Simulation summary

step Si3H8* → SiH3SiH2SiH2* + H* on EtCp-precovered CoSi(100) (Co/Si termination, 1.9 EtCp nm⁻²), 1.56 nm² surface supercell by RPBE//rev-vdW-DF2 (remark: the barrier may be too low, as DFT didn't follow the whole path; the clean surface's cell may differ in width; the clean surface's value is doubtful) → energy of the transition state less that on the clean surface, both relative to the gas 0.75 eV
a 2-atom W cluster on bare NiAl(110), lowest form found, unreacted with the surface by r2SCAN+rVV10 (remark: this method missed its lab check) → binding energy per atom against isolated adatoms (positive if bound) 0.80 eV, energy to detach one atom as an isolated adatom 1.60 eV, energy per atom relative to the bulk metal 3.34 eV, binding energy per atom against free atoms (positive if bound) 5.01 eV
one Na atom on free-standing pristine monolayer WSe2 in the 1H phase, under 4% biaxial tension, where the adatom comes to rest by r2SCAN+rVV10 → Bader charge of Na 0.90 e, shortest Na-Se distance 2.87 Å
C (Fd-3m), Be on C's site next to Be on C's site, charge 0, spin 1, about C3v symmetry, nucleus: C with 4 C at 1.52 to 1.55 Å, 1.52 Å from the atom with the most spin, mean of 6 alike by PBEsol on HSE06 geometries → isotropic ¹³C hyperfine coupling a -1.35 MHz, axial ¹³C hyperfine coupling b (A∥ = a + 2b) 1.45 MHz, net spin on the atom (in its Voronoi cell) 0.020 electrons
amorphous indium gallium oxide with an atomic In:Ga ratio of 1:5, O atom (bonded to 3 Ga; 3.93 Å from the defect) at interstitial H (charge -1; as H on metal; nearest metals Ga at 1.6 Å, Ga at 1.9 Å, Ga at 2.6 Å, Ga at 2.9 Å and Ga at 3.0 Å) by LAK on r2SCAN geometries (remark: such values missed their lab check; a learned potential made the glass; usually not the lowest form at this charge) → quadrupole coupling C_Q of ¹⁷O 5.31 MHz
boron nitride (F-43m), Cr_i, zero net charge by r2SCAN → distance from Cr to B (the nearest B) 1.80 Å, distance from Cr to B (the 2nd to 3rd nearest B) 1.81 Å, distance from Cr to B (the 4th nearest B) 1.84 Å, distance from Cr to N (the 2 nearest N) 1.95 Å, distance from Cr to N (the 3rd nearest N) 1.96 Å, distance from Cr to N (the 4th nearest N) 1.98 Å
a-In–Ga–Zn–O with cation ratio In:Ga:Zn = 4:1:1, O atom (bonded to 4 In; 3.12 Å from the defect) at an O vacancy with one H 3.7 Å away (charge -1; as H on metal; the missing O was bonded to 4 In; the metals nearest to the vacant site are Ga at 1.7 Å, In at 1.7 Å, In at 1.8 Å, In at 3.2 Å and Zn at 3.6 Å) by r2SCAN (remark: not checked against measurements; a learned potential made the glass; it may ionize in a larger cell; metals trap two of the electrons, and in HSE06 such forms are almost never as stable as charge +1; without the cell's charged background, about 0.2 eV higher per unit of positive charge; with the core hole its sign may differ) → initial-state O 1s binding-energy shift (relative to its element's mean in the defect-free film) 0.15 eV, initial-state O 1s binding-energy shift (relative to the same atom without the defect) 0.28 eV
β-gallia (C2/m), S_O, charge +1, spin 1/2, on the O site with 3 Ga at a mean 1.91 Å, about C1 symmetry, nucleus: Ga with 5 O at 1.92 to 2.12 Å and 1 S at 2.32 Å, 2.32 Å from the atom with the most spin by DD-PBE0 on HSE06 geometries (remark: this charge is never the stable one; the isotropic part lacks core polarization) → isotropic ⁶⁹Ga hyperfine coupling a -36.9 MHz, axial ⁶⁹Ga hyperfine coupling b (A∥ = a + 2b) -0.50 MHz
tantalum mononitride (P-62m), Mo_Ta, most stable of the symmetry-inequivalent sites by optB86b-vdW on r2SCAN geometries (remark: not checked against measurements; may not be converged with the cell's size) → solution energy (against bulk Mo and bulk Ta) 1.66 eV
single-layer GaS stacked on polar single-layer CuBiP2S6, cells: √3×√3 on 1×1, rotation: 30°, strained to fit: polar layer, its dipole: toward GaS, its contact side: with Cu by rev-vdW-DF2 (remark: not checked against measurements) → valence band maximum relative to the vacuum above -6.021 eV, conduction band minimum relative to the vacuum above -4.050 eV
clean (10-10) face of GaN, reaction SiH2Cl2(g) → SiH2Cl* + Cl* (dissociative adsorption; SiH2Cl goes to the Ga atom and Cl to the N atom) at two top atoms that face each other across a trough (bare Ga and bare N), surface cell area 1.32 nm² by transition-state theory on r2SCAN+rVV10 (remark: this method missed its lab check on barriers; a lower path may exist) → log10 of the rate of crossing the barrier in s⁻¹ (from the gas at 1 Torr, per free site, 700 °C) -9.3, log10 of the rate of crossing the barrier in s⁻¹ (from the gas at 1 Torr, per free site, 900 °C) -7.4, log10 of the rate of crossing the barrier in s⁻¹ (from the gas at 1 Torr, per free site, 1100 °C) -6.0, log10 of the rate constant of crossing the barrier in s⁻¹ (from the adsorbed state, 700 °C) -1.8, log10 of the rate constant of crossing the barrier in s⁻¹ (from the adsorbed state, 900 °C) 0.6, log10 of the rate constant of crossing the barrier in s⁻¹ (from the adsorbed state, 1100 °C) 2.3
Zn2SnO4 (P4122) with 25% of the Sn sites occupied by Mo (3.1×10²¹ cm⁻³), periodically repeated neutral dopants, lattice constants fixed at the undoped r2SCAN values, no SOC by TASK on r2SCAN geometries (remark: not checked against measurements) → calculated mean energy of the lowest majority-spin impurity band in the gap (above the valence band edge) 1.92 eV, calculated bottom of the lowest majority-spin impurity band in the gap (above the valence band edge) 1.78 eV, calculated top of the lowest majority-spin impurity band in the gap (above the valence band edge) 2.05 eV, filling of the lowest majority-spin impurity band in the gap 100 %, share on Mo of the lowest majority-spin impurity band in the gap 73 %, share on Mo's neighbors of the lowest majority-spin impurity band in the gap 17 %